Calculated properties

crystal & symmetry & functional & remark & result \\
\hline
CaLa$_2$SbN & P4/mmm, No. 123 & PET-MAD-S 1.6 (machine-learned potential) & - & VRH shear modulus G 35.64 GPa; isotropic Young's modulus in the Voigt–Reuss–Hill (VRH) scheme 90.41 GPa; c$_{11}$ 120.2 GPa; c$_{12}$ 33.40 GPa; c$_{13}$ 43.76 GPa; c$_{33}$ 103.2 GPa \\
Sc$_3$Zn$_2$Sn & P4/mmm, No. 123 & SevenNet-0 (machine-learned potential) & - & VRH shear modulus G 12.74 GPa; isotropic Young's modulus in the Voigt–Reuss–Hill (VRH) scheme 36.16 GPa; c$_{11}$ 84.67 GPa; c$_{12}$ 71.46 GPa; c$_{13}$ 67.67 GPa; c$_{33}$ 91.27 GPa \\
BeCN$_2$ & I-4m2, No. 119 & DFT-PBEsol & - & VRH shear modulus G 35.56 GPa; isotropic Young's modulus in the Voigt–Reuss–Hill (VRH) scheme 97.34 GPa; c$_{11}$ 212.7 GPa; c$_{12}$ 8.84 GPa; c$_{13}$ 84.81 GPa \\
TaAuZn2 & Fm-3m & MACE-MPA-0 (machine-learned potential) & - & VRH shear modulus G 38.11 GPa; isotropic Young's modulus in the Voigt–Reuss–Hill (VRH) scheme 104.2 GPa; c$_{11}$ 152.9 GPa; c$_{12}$ 120.0 GPa; c$_{44}$ 66.19 GPa; Poisson's ratio (Hill) 0.367 \\
BiSb$_3$SeTe$_5$ & Cm, No. 8 & SevenNet-0+D3(BJ) (machine-learned potential) & - & VRH shear modulus G 11.66 GPa; isotropic Young's modulus in the Voigt–Reuss–Hill (VRH) scheme 31.92 GPa; Γ-point frequency of the computational cell's topmost phonon branch 168.4 1/cm; ΔE$_{mix}$ vs. C2/m Sb$_4$SeTe$_5$ and C2/m Bi$_4$SeTe$_5$ 2.024 meV per atom; Poisson's ratio (Hill) 0.369 \\
GaAl$_2$Sb$_3$ & C222, No. 21 & PET-OMAD-S (machine-learned potential) & - & VRH shear modulus G 28.50 GPa; isotropic Young's modulus in the Voigt–Reuss–Hill (VRH) scheme 71.26 GPa; Poisson's ratio (Hill) 0.250; H$_V$ (empirical estimate) 4.304 GPa; aggregate compressional wave velocity V$_P$ 4.276 km/s; polycrystalline transverse sound velocity 2.469 km/s \\
KAl$_2$NbO$_6$ & R3, No. 146 & DFT-PBEsol & - & VRH shear modulus G 76.85 GPa; isotropic Young's modulus in the Voigt–Reuss–Hill (VRH) scheme 197.5 GPa; c$_{11}$ 316.9 GPa; c$_{12}$ 133.8 GPa; c$_{13}$ 61.76 GPa \\
BiSbS2Te & Cm & PET-OMAD-S+D3(BJ) (machine-learned potential) & - & VRH shear modulus G 21.36 GPa; isotropic Young's modulus in the Voigt–Reuss–Hill (VRH) scheme 55.66 GPa; Γ-point frequency of the computational cell's topmost phonon branch 249.5 1/cm; Poisson's ratio (Hill) 0.303 \\
TaCu & P4/nmm, No. 129 & EAM (force field) & doubtful: it relaxed to a cell whose proportions differ from the given one's by over 8% & VRH shear modulus G 30.30 GPa; isotropic Young's modulus in the Voigt–Reuss–Hill (VRH) scheme 83.36 GPa; c$_{11}$ 116.9 GPa; c$_{12}$ 111.1 GPa; c$_{13}$ 101.9 GPa; c$_{33}$ 145.8 GPa \\
kesterite Ag$_2$ZnSnTe$_4$ & - & SOGGA & - & VRH shear modulus G 15.87 GPa; isotropic Young's modulus in the Voigt–Reuss–Hill (VRH) scheme 42.95 GPa; c$_{11}$ 62.12 GPa; c$_{12}$ 42.64 GPa; c$_{13}$ 42.01 GPa; c$_{33}$ 60.16 GPa \\
Zn2GeSiSbAs3 & P1 & MACE-MPA-0 (machine-learned potential) & - & VRH shear modulus G 27.19 GPa; isotropic Young's modulus in the Voigt–Reuss–Hill (VRH) scheme 71.27 GPa; Γ-point frequency of the computational cell's topmost phonon branch 342.1 1/cm; ΔE$_{mix}$ vs. I-4 Zn$_2$GeSiAs$_4$ and I-4 Zn$_2$GeSiSb$_4$ 12.21 meV per atom; Poisson's ratio (Hill) 0.311; aggregate compressional wave velocity V$_P$ 4.471 km/s \\
CdHgZnSe3 & Pmm2 & PET-OMat-S (machine-learned potential) & - & VRH shear modulus G 18.19 GPa; isotropic Young's modulus in the Voigt–Reuss–Hill (VRH) scheme 48.23 GPa; Poisson's ratio (Hill) 0.326; aggregate compressional wave velocity V$_P$ 3.401 km/s; polycrystalline transverse sound velocity 1.727 km/s; Θ$_D$ (elastic) 189.9 K \\
Au$_2$SnInSb & P3m1, No. 156 & PET-OMat-S (machine-learned potential) & - & VRH shear modulus G 3.61 GPa; isotropic Young's modulus in the Voigt–Reuss–Hill (VRH) scheme 10.61 GPa; c$_{11}$ 66.65 GPa; c$_{12}$ 62.97 GPa; c$_{13}$ 52.44 GPa; c$_{33}$ 65.19 GPa \\
CaCuAsN & P4/nmm, No. 129 & PET-OMat-S (machine-learned potential) & - & VRH shear modulus G 35.75 GPa; isotropic Young's modulus in the Voigt–Reuss–Hill (VRH) scheme 94.10 GPa; c$_{11}$ 123.5 GPa; c$_{12}$ 55.25 GPa; c$_{13}$ 59.33 GPa; c$_{33}$ 186.7 GPa \\
Cs$_3$Na$_3$As$_2$ & R-3m, No. 166 & DFT-PBEsol & - & VRH shear modulus G 4.44 GPa; isotropic Young's modulus in the Voigt–Reuss–Hill (VRH) scheme 11.85 GPa; c$_{11}$ 18.43 GPa; c$_{12}$ 6.83 GPa; c$_{13}$ 8.27 GPa; c$_{33}$ 24.89 GPa \\
LiHfIrGe & F-43m, No. 216 & PET-MAD-S 1.6+D3(BJ) (machine-learned potential) & - & VRH shear modulus G 57.59 GPa; isotropic Young's modulus in the Voigt–Reuss–Hill (VRH) scheme 154.2 GPa; c$_{11}$ 198.8 GPa; c$_{12}$ 139.6 GPa; c$_{44}$ 89.73 GPa; Poisson's ratio (Hill) 0.339 \\
Sc$_2$Zr$_2$Au & I4/mmm, No. 139 & MACE-MPA-0 (machine-learned potential) & - & VRH shear modulus G 31.29 GPa; isotropic Young's modulus in the Voigt–Reuss–Hill (VRH) scheme 82.28 GPa; c$_{11}$ 123.0 GPa; c$_{12}$ 37.40 GPa; c$_{13}$ 63.63 GPa; c$_{33}$ 91.49 GPa \\
MgLaGa$_2$ & P4/mmm, No. 123 & MACE-MPA-0 (machine-learned potential) & - & VRH shear modulus G 30.95 GPa; isotropic Young's modulus in the Voigt–Reuss–Hill (VRH) scheme 77.00 GPa; c$_{11}$ 85.97 GPa; c$_{12}$ 17.59 GPa; c$_{13}$ 41.65 GPa; c$_{33}$ 80.58 GPa \\
PbCdSnSe$_3$ & P3m1, No. 156 & DFT-PBEsol & - & VRH shear modulus G 23.97 GPa; isotropic Young's modulus in the Voigt–Reuss–Hill (VRH) scheme 63.44 GPa; c$_{11}$ 91.13 GPa; c$_{12}$ 43.35 GPa; c$_{13}$ 47.33 GPa; c$_{33}$ 80.88 GPa \\
K$_4$InIBr$_4$ & I4/m, No. 87 & PET-MAD-S 1.6+D3(BJ) (machine-learned potential) & - & VRH shear modulus G 7.79 GPa; isotropic Young's modulus in the Voigt–Reuss–Hill (VRH) scheme 20.17 GPa; c$_{11}$ 35.28 GPa; c$_{12}$ 9.48 GPa; c$_{13}$ 4.28 GPa; c$_{33}$ 40.51 GPa \\
Hg$_8$SeTe$_7$ & P-42m, No. 111 & Stillinger-Weber (force field) & - & VRH shear modulus G 14.82 GPa; isotropic Young's modulus in the Voigt–Reuss–Hill (VRH) scheme 39.90 GPa; c$_{11}$ 58.10 GPa; c$_{12}$ 35.96 GPa; c$_{13}$ 35.97 GPa; c$_{33}$ 58.03 GPa \\
Zn2Al2Se3Te2 & P-3m1 & PET-OMAD-S+D3(BJ) (machine-learned potential) & - & VRH shear modulus G 22.47 GPa; isotropic Young's modulus in the Voigt–Reuss–Hill (VRH) scheme 58.02 GPa; c$_{11}$ 88.98 GPa; c$_{12}$ 35.61 GPa; c$_{13}$ 22.26 GPa; c$_{33}$ 80.70 GPa \\
Ti4Co7Ni & P2/m & PET-OMat-S (machine-learned potential) & - & VRH shear modulus G 91.99 GPa; isotropic Young's modulus in the Voigt–Reuss–Hill (VRH) scheme 234.2 GPa; Γ-point frequency of the computational cell's topmost phonon branch 373.3 1/cm; Poisson's ratio (Hill) 0.273; aggregate compressional wave velocity V$_P$ 6.277 km/s; polycrystalline transverse sound velocity 3.509 km/s \\
InGaB$_2$P$_4$ & Amm2, No. 38 & PET-MAD-S 1.6 (machine-learned potential) & - & VRH shear modulus G 67.75 GPa; isotropic Young's modulus in the Voigt–Reuss–Hill (VRH) scheme 167.9 GPa; Poisson's ratio (Hill) 0.239; H$_V$ (empirical estimate) 10.23 GPa; aggregate compressional wave velocity V$_P$ 6.952 km/s; polycrystalline transverse sound velocity 4.070 km/s \\
CoNi$_5$Mg$_2$C$_2$ & I4/mmm, No. 139 & SevenNet-0 (machine-learned potential) & - & VRH shear modulus G 24.84 GPa; isotropic Young's modulus in the Voigt–Reuss–Hill (VRH) scheme 70.50 GPa; Γ-point frequency of the computational cell's topmost phonon branch 542.0 1/cm; ΔE$_{mix}$ vs. Pm-3m Co$_3$MgC and Pm-3m Ni$_3$MgC 4.243 meV per atom; Poisson's ratio (Hill) 0.419; aggregate compressional wave velocity V$_P$ 5.289 km/s \\
AlHf$_2$Ti & P4/mmm, No. 123 & MACE-MPA-0 (machine-learned potential) & - & VRH shear modulus G 47.37 GPa; isotropic Young's modulus in the Voigt–Reuss–Hill (VRH) scheme 125.6 GPa; c$_{11}$ 189.7 GPa; c$_{12}$ 52.27 GPa; c$_{13}$ 109.0 GPa; c$_{33}$ 165.9 GPa \\
Ba3CdO4 & Cmmm & DFT-PBEsol & - & VRH shear modulus G 25.72 GPa; isotropic Young's modulus in the Voigt–Reuss–Hill (VRH) scheme 67.92 GPa; Poisson's ratio (Hill) 0.321; aggregate compressional wave velocity V$_P$ 3.889 km/s; polycrystalline transverse sound velocity 1.998 km/s \\
SrGaB$_2$O$_6$ & R-3, No. 148 & MACE-MPA-0 (machine-learned potential) & - & VRH shear modulus G 35.13 GPa; isotropic Young's modulus in the Voigt–Reuss–Hill (VRH) scheme 94.71 GPa; c$_{11}$ 186.4 GPa; c$_{12}$ 83.97 GPa; c$_{13}$ 72.16 GPa; c$_{33}$ 126.1 GPa \\
Rb4Li4TeSe3 & I4mm & PET-OMat-S (machine-learned potential) & - & VRH shear modulus G 12.34 GPa; isotropic Young's modulus in the Voigt–Reuss–Hill (VRH) scheme 30.54 GPa; Γ-point frequency of the computational cell's topmost phonon branch 341.9 1/cm; ΔE$_{mix}$ vs. P4/nmm RbLiTe and P4/nmm RbLiSe 8.778 meV per atom; Poisson's ratio (Hill) 0.238; aggregate compressional wave velocity V$_P$ 3.186 km/s \\
NbMo$_3$ & P4$_2$/mmc, No. 131 & PET-MAD-S 1.6 (machine-learned potential) & - & VRH shear modulus G 73.84 GPa; isotropic Young's modulus in the Voigt–Reuss–Hill (VRH) scheme 196.9 GPa; c$_{11}$ 334.4 GPa; c$_{12}$ 111.4 GPa; c$_{13}$ 136.2 GPa; c$_{33}$ 339.3 GPa \\
Ba2SrSc & Pmmm & PET-MAD-S 1.6 (machine-learned potential) & - & VRH shear modulus G 6.81 GPa; isotropic Young's modulus in the Voigt–Reuss–Hill (VRH) scheme 17.39 GPa; Poisson's ratio (Hill) 0.278; aggregate compressional wave velocity V$_P$ 2.480 km/s; polycrystalline transverse sound velocity 1.377 km/s; Θ$_D$ (elastic) 126.4 K \\
MgZn$_5$Se$_4$Te$_2$ & P31m, No. 157 & PET-OMat-S+D3(BJ) (machine-learned potential) & - & VRH shear modulus G 21.84 GPa; isotropic Young's modulus in the Voigt–Reuss–Hill (VRH) scheme 57.87 GPa; c$_{11}$ 86.72 GPa; c$_{12}$ 44.24 GPa; c$_{13}$ 32.63 GPa; c$_{33}$ 103.7 GPa \\